Simulation summary

Hf2V3Co [R-3m, no. 166] (uniaxial strain ∥ [11-20]: +1%) was studied in DFT (r2SCAN), where its length of lattice vector a equals 5.100 Å, its cell length c equals 12.30 Å, its density equals 10.16 g/cc, its average nearest-neighbor distance equals 2.665 Å, its shortest V–X distance (X in the first shell) equals 2.523 Å and its distance from V to its farthest first-shell neighbor equals 2.573 Å.

Fr2MoAgCl6 [Fm-3m] (on the lattice of Fr2MoAgBr6) was studied in DFT (PBEsol) (remark: without LO-TO splitting), where its highest optical phonon frequency at Γ equals 260 cm-1.